First-principles data

Formula  Space group  Method  Remark  ω_max(Γ) [1/cm]
Ni4Al  Imma, #74  MACE-MPA-0 (machine-learned potential)  without LO-TO splitting  332
HfNbMn2  P4/mmm, #123  MACE-MPA-0 (machine-learned potential)  without LO-TO splitting  242
IrAsTe  P2_1/c, #14  PET-OMAD-S (machine-learned potential)  without LO-TO splitting  268
Ca6NiSb2  P-62m, #189  PBEsol  without LO-TO splitting  227
CaNiPN  P4/nmm, #129  PET-OMat-S (machine-learned potential)  without LO-TO splitting  950
In3GaTe4  R-3m  PET-MAD-S 1.6 (machine-learned potential)  without LO-TO splitting  131
NbRh2Al3  P4/mmm, #123  PET-OMat-S (machine-learned potential)  without LO-TO splitting  373
VMo4  R-3m, #166  SevenNet-0 (machine-learned potential)  without LO-TO splitting  160